Simulation summary

Within r2SCAN+rVV10, hexagonal boron nitride (+1% (0001) biaxial strain) is found to have a strain normal to the (0001) plane of 0.194 %. NiMn2SnO6 in #146 (-1.5% (0001) biaxial strain) was studied in GGA-PBE, where its strain normal to the (0001) plane equals 1.650 %.